{"compound": "WTeSe", "space_group": "P63mc", "method": "r2SCAN meta-GGA", "formation energy [eV/atom]": -0.32}
{"compound": "Hf₃Si₂C", "space_group": "Cmmm, #65", "method": "r2SCAN meta-GGA", "formation energy [eV/atom]": -0.78}
{"compound": "Zn₃BeAl₈O₁₆", "space_group": "P4̄m2, #115", "method": "r2SCAN meta-GGA", "formation energy [eV/atom]": -2.96}
{"compound": "Ti2IrIn", "space_group": "I4/mmm", "method": "r2SCAN meta-GGA", "formation energy [eV/atom]": -0.59}
{"compound": "ScAgC₆Te₂", "space_group": "P2₁/m, #11", "method": "r²SCAN+rVV10", "formation energy [eV/atom]": -0.31}
{"compound": "Sr₂CuInO₄", "space_group": "P2₁/c, #14", "method": "r2SCAN meta-GGA", "formation energy [eV/atom]": -2.13}
{"compound": "Li2Rh2Pt2GeSi", "space_group": "P-4m2", "method": "r2SCAN meta-GGA", "formation energy [eV/atom]": -0.75}
{"compound": "NbAsO₄", "space_group": "Pnma, #62", "method": "r²SCAN+D4", "formation energy [eV/atom]": -2.23}
{"compound": "Mg₃Zn₅Pt₄O₁₆", "space_group": "P2, #3", "method": "HSE06 hybrid DFT", "formation energy [eV/atom]": -1.43}
{"compound": "Ga₂₃SbB₈N₃₂", "space_group": "P1, #1", "method": "HSE06 hybrid DFT", "formation energy [eV/atom]": -0.48}
{"compound": "Pb₁₆PdZr₄Ti₁₁O₄₈", "space_group": "Fmm2, #42", "method": "r²SCANh", "formation energy [eV/atom]": -2.46}
{"compound": "AgCo2Se4", "space_group": "Fd-3m", "method": "r²SCAN+rVV10", "formation energy [eV/atom]": -0.29}